Simulation summary

When MgZn8GeF20 [C2/m] is calculated with r2SCAN, the hole self-trapping energy is 1.72 eV and the depth of the self-trapped hole's level is 3.30 eV.